Calculated properties

r²SCAN gives cubic NdHg (Pm-3m) an Im ε_inter at ħω = 0.5 eV of 25, an Im ε_inter at ħω = 0.75 eV of 29, an Im ε_inter at ħω = 1 eV of 37, an Im ε_inter at ħω = 1.25 eV of 29, an Im ε_inter at ħω = 1.5 eV of 21 and an Im ε_inter at ħω = 2 eV of 17.